First-principles data

gas-phase DEA reaction C<sub>2</sub>F<sub>5</sub>Br + e⁻ → C<sub>2</sub>F<sub>5</sub> + Br⁻, parent molecule: bromopentafluoroethane | PBE0-D3(BJ)//ωB97X-D3(BJ) (remark: not checked against measurements) | thermochemical onset at 0 K -0.44 eV
gas-phase dissociative electron attachment e⁻ + Sb(OEt)3 → Sb(OEt)2⁻ + OEt | ωB97M-V//ωB97X-D3(BJ) (remark: not checked against measurements; a structure keeps a stray imaginary mode) | thermochemical onset at 0 K 1.94 eV
the gas-phase dissociative ionization e⁻ + TaF4(OtBu) → TaF3(OtBu)⁺ + F + 2 e⁻ | ωB97M-V//ωB97X-D3(BJ) (remark: not checked against measurements) | thermochemical onset at 0 K 12.40 eV
the gas-phase dissociative electron attachment e⁻ + TaClBr4 → TaClBr3⁻ + Br | PBE0-D3(BJ)//ωB97X-D3(BJ) (remark: not checked against measurements) | thermochemical onset at 0 K 0.91 eV